Calculated properties

crystal, symmetry, system, theory, remark, result
HfOF2 (amorphous), -, "reaction Hf* + 4 F* + 2 HI(g) → Hf vacancy + HfF2I2(g) + 2 HF(g) at a top Hf atom (originally bonded to 6 F), 1.39 nm² supercell", r2SCAN+rVV10, this method missed its lab check on which materials etch; one site of one small amorphous model, overall reaction energy per atom removed 3.59 eV
formation of [Au(C3H4N2)2]⁺ from [Au(C3H4N2)(H2O)]⁺ and C3H4N2 in aqueous solution with release of H2O, -, "ligand, in any protonation state: imidazole", PBE0-D3(BJ)/SMD//B3LYP-D4 with 12 explicit outer waters, the same calculation in ωB97M-V/SMD missed its lab check; the method's mean absolute error on like measurements is 3.3 log units, log10 of the binding constant at 25 °C 10.6
pristine Ru(0001), -, "ordered monolayer of the phosphonic acid C12H27O3P (R-PO(OH)2 → RPO3H* + ½ H2, R = dodecyl), 3.97 molecules/nm², 1 per cell", r2SCAN+rVV10 on rev-vdW-DF2 geometries, this kind of calculation missed its lab check; such changes were mostly too negative, change in work function on coating -2.57 eV
Ga7AlAs8, F-43m, "Rh on Ga's site, an ordered alloy, on the 4a site with 4 As neighbours at a mean 2.46 Å", DD-RSH-CAM, -, "distance from the Rh atom to its nearest neighbour, As (charge +2) 2.34 Å; displacement of the Rh atom from the lattice site (charge +2) 0.09 Å; distance from the Rh atom to its nearest neighbour, As (charge +1) 2.37 Å; displacement of the Rh atom from the lattice site (charge +1) 0.02 Å; distance from the Rh atom to its nearest neighbour, As (charge 0) 2.35 Å; displacement of the Rh atom from the lattice site (charge 0) 0.12 Å"
monoclinic Ga2O3, -, "H–C complex (H(i)–C(O)), O site, CN = 3 (Ga), d_avg = 1.91 Å, M = 1 μB (q = 0), 0 μB (q = -1)", HISS, "one charge is never the lowest (negative U); such barriers missed their lab check, and real ones can be far lower", classical capture barrier from the configuration-coordinate curves (electron capture at charge 0) 0.19 eV; Marcus capture barrier (electron capture at charge 0) 0.20 eV
bare (110) face of RuAl, -, "C atom (bonded to H, 2 C and Ru; C-C 1.42 to 1.43 Å, C-Ru 2.22 Å; one of 3 alike) of intact adsorbed Ru(EtCp)2, adsorbed at a surface density of 1.00 × 10¹⁴ per cm²", RPBE ΔSCF on r2SCAN+rVV10 geometries, "not checked against measurements; partly dissociated, with a bond stretched by over 18%; at best metastable, as a reacted form is lower; a charge-transfer final state, so the main line may lie higher", "core-level C 1s binding-energy shift (relative to C bonded to H, 2 C and Ru in gaseous Ru(EtCp)2, a mean over 3 such atoms, after adding the adsorbate-free surface's work function) -0.35 eV"
diamond cubic Si, Fd-3m, "Au on Si's site next to interstitial Na, charge -1, spin 1/2, about C1 symmetry, nucleus: Si with 4 Si at 2.35 to 2.36 Å, 5.89 Å from the atom with the most spin", hybrid DFT (HSE06), the isotropic part lacks core polarization, isotropic ²⁹Si hyperfine coupling a -22.2 MHz; axial ²⁹Si hyperfine coupling b (A∥ = a + 2b) -3.71 MHz
B on Ti's site in amorphous TiB2, -, mean over sites, DFT (r2SCAN), not checked against measurements; a learned potential made the glass; some hops don't start from their lowest state; some hops end in hardly any well; sites were chosen for an easy hop of the host's atom, barrier to hop into a neighbouring Ti vacancy 0.79 eV
Al-doped rutile TiO2 with 1 Al replacing Ti and 1 interstitial H per 8 formula units, -, "most stable configuration found, (101)-oriented film pseudomorphic on MoO2, P1 symmetry, axes of the ideal rutile cell", r2SCAN+rVV10, not checked against measurements; for one orientation of the dopants; the film keeps a shear from its dopants' order, lattice constant a 4.701 Å; lattice constant b 4.787 Å; lattice constant c 2.913 Å
"SiH4(ads) → SiH3(ads) + H(ads) on Mo3Si(110) (Si termination, Br precoverage 7.4 nm⁻²)", -, supercell area of 1.35 nm², harmonic transition-state theory on rev-vdW-DF2, "this method missed its lab check on clean surfaces' barriers; the layer rearranges into a higher form than its reference, and a lower one may exist; an adsorbed state may be short-lived", "log10 of the backward rate constant in s⁻¹ (300 °C, per site at unit coverages) 10.3"
CuAu-ordered GaAlAs2, P-4m2, "Sr on Al's site, an ordered alloy", hybrid DFT (HSE06), a further charge may be stable; not checked against measurements, highest stable charge 0.00 e; lowest stable charge -1 e
GaP (space group F-43m) doped with 7.7×10²⁰ cm⁻³ Sn occupying 3.12% of the Ga sublattice, -, "neutral dopants in a periodic supercell, undoped r2SCAN lattice parameters, without SOC", DFT (r2SCAN), the same calculation in HSE06 missed its lab check, optical effective mass (undoped host with as many electrons in rigid bands) 0.420 m_e; unscreened plasma energy (undoped host with as many electrons in rigid bands) 1.59 eV